Simulation summary

With rev-vdW-DF2, we obtain for CH$_2$NH$_2$(ads) → CHNH$_2$(ads) + H(ads) on Al/Cu-terminated η2-CuAl(001) in the b < c < a axis setting (remark: this method missed its lab check; a much lower path may exist) an activation energy (E$_a$) relative to the adsorbed reactant state of 1.73 eV.
With r²SCAN, we obtain for an O atom (bonded to 1 In and 2 Ga; 3.92 Å from the defect) (the lower in shift of 2 such) at interstitial H (charge +1; as a hydroxyl; nearest metals Ga at 2.4 Å, Ga at 2.5 Å, Ga at 2.5 Å, Zn at 2.6 Å and In at 3.1 Å) in amorphous indium gallium zinc oxide with an atomic ratio of In:Ga:Zn = 1:3:2 (remark: not checked against measurements; a learned potential made the glass; without the cell's charged background, about 0.2 eV higher per unit of positive charge; with the core hole its sign may differ) an initial-state O 1s core-level binding energy shift relative to the O average in the defect-free film of -0.07 eV and a ΔE$_B$(O 1s, initial state) with respect to the same site in the defect-free cell of 0.10 eV.
Calculations on a calcium-for-aluminum substitution paired with a carbon-for-nitrogen substitution in wurtzite AlN (lowest-energy structure taken separately for each charge) with HSE (remark: the pair may not be bound; not checked against measurements) yield a charge-state transition level (-/2-) referenced to the VBM of 3.28 eV, a pressure coefficient of ε(-1/-2) − E$_V$ of 8 meV/GPa and a pressure coefficient of the (-1/-2) transition level relative to the conduction band, as depth below the CBM of 36 meV/GPa.
Calculations on the band of the umbrella of CH3 bonded to N (mixed with the antisymmetric deformation of CH3 bonded to N; 6 modes per cell) at the reacting site after the step La-O-H* + Hf(NMe2)4 → La-O-Hf(NMe2)3* + HNMe2 (earlier: LaCp3 binds at O-H and loses Cp as CpH, then H2O replaces the grafted group's Cp with OH, releasing CpH (twice)) on (101) surface of α-cristobalite SiO$_2$ with 4.9 Q³ silanols/nm² (1.6 nm² per periodic cell) with r2SCAN+rVV10 (remark: such values missed their lab check in r2SCAN+rVV10; other bonds also changed, which the equation doesn't show; the product may have lower forms) yield an ω$_{harm}$ (lowest mode of the band) of 1423 1/cm and an ω$_{harm}$ (highest mode of the band) of 1458 1/cm.
Calculations on the etch step (*AsH)(*Cl)InCl2 → the surface without it + InCl3(g) (InCl3 leaving; once the site has reacted with 3 HCl) on InAs (110) surface, no adsorbates (1.57 nm² slab cell) with r2SCAN+rVV10 (remark: not checked against measurements; it's only for a move to another site; the saddle may be that of another motion) yield a barrier height of 0.66 eV, an E$_{TS}$ − E$_{products}$(ads) of 0.66 eV and an effective activation energy E$_a$,eff (largest uphill climb from any state to a later one, desorption included) of 1.86 eV.
With DFT-LDA, we obtain for perovskite BaTiO3 with 1 La for Ba and 1 Sc for Ti in 8 formula units (one quasi-random cell, stress-free) (remark: not checked against measurements) an energy with respect to 0.875 BaTiO$_3$ + 0.125 LaScO$_3$ in their perovskite phases of -3.2 meV per formula unit.
Calculations on Ir on Li's site in ferroelectric LiNbO3 in R3c with DD-RSH-CAM (remark: spin-orbit coupling matters here, and is left out; less sure for a partly filled d or f shell) yield a charge-state transition level (5+/4+) referenced to the VBM of 1.90 eV, a charge-state transition level (5+/4+) under the CBM of 4.30 eV, a charge-state transition level (4+/3+) referenced to the VBM of 2.35 eV, a charge-state transition level (4+/3+) under the CBM of 3.84 eV, a charge-state transition level (3+/2+) referenced to the VBM of 2.84 eV and a charge-state transition level (3+/2+) under the CBM of 3.35 eV.
With DD-PBE0 on HSE06 geometries, we obtain for Bi on Si's site in Si2N2O in Cmc21 (charge 0, spin 1/2, about C1 symmetry, nucleus: O with 1 Si at 1.63 Å and 1 Bi at 2.10 Å, with the most spin) (remark: the sign means little, as η is near 1) a nuclear quadrupole coupling constant of ¹⁷O of 4.48 MHz.